{"compound": "SrPdAs", "space_group": "I4₁md, No. 109", "method": "r2SCAN", "bare plasma frequency ωpl [eV]": 3.69, "vF,rms [×10⁵ m/s]": 5.59, "λ × ρ0 [×10⁻¹⁶ Ω m²]": 20.4, "minimum unscreened plasma frequency [eV]": 3.30, "Drude plasma energy (maximum over directions) [eV]": 3.88, "product of resistivity and electron mean free path along the most favourable axis [×10⁻¹⁶ Ω m²]": 18.2}
{"compound": "Dy₂CdGe₂", "space_group": "P4/mbm, No. 127", "method": "r2SCAN", "bare plasma frequency ωpl [eV]": 2.94, "vF,rms [×10⁵ m/s]": 5.08, "λ × ρ0 [×10⁻¹⁶ Ω m²]": 30.6, "minimum unscreened plasma frequency [eV]": 2.62, "Drude plasma energy (maximum over directions) [eV]": 3.48, "product of resistivity and electron mean free path along the most favourable axis [×10⁻¹⁶ Ω m²]": 20.2}
{"compound": "ZrMoP", "space_group": "Pnma, No. 62", "method": "r2SCAN", "bare plasma frequency ωpl [eV]": 3.99, "vF,rms [×10⁵ m/s]": 3.55, "λ × ρ0 [×10⁻¹⁶ Ω m²]": 12.0, "minimum unscreened plasma frequency [eV]": 3.07, "Drude plasma energy (maximum over directions) [eV]": 4.88, "product of resistivity and electron mean free path along the most favourable axis [×10⁻¹⁶ Ω m²]": 8.78}
{"compound": "TbTc2", "space_group": "P63/mmc", "method": "r2SCAN", "bare plasma frequency ωpl [eV]": 3.79, "vF,rms [×10⁵ m/s]": 2.90, "λ × ρ0 [×10⁻¹⁶ Ω m²]": 11.9, "minimum unscreened plasma frequency [eV]": 3.41, "Drude plasma energy (maximum over directions) [eV]": 3.97, "product of resistivity and electron mean free path along the most favourable axis [×10⁻¹⁶ Ω m²]": 11.0}